At the HSE06 level, HfNb2Mo in P4/mmm shows an atomic volume of 18.3 Å³ per atom.
At the PET-OMat-S (machine-learned potential) level, Cu3Pt in R-3m (remark: without LO-TO splitting) shows a highest Γ-point phonon frequency of 244 cm-1.
According to optB86b-vdW, Hf2TiCN in R3m (remark: doubtful: it includes the strain energy of another functional's geometry) has an enthalpy of formation of -1.24 eV per atom.
At the r2SCAN level, Zr3RuAl3Sn2 in P-62m shows a ρ_ph(300 K) in the ab plane of 76.65 μΩ·cm, a phonon-limited resistivity along the c axis at 300 K of 97.64 μΩ·cm, an electron-phonon interaction constant lambda of 0.590 and an electronic mean free path at T = 300 K of 3.029 nm.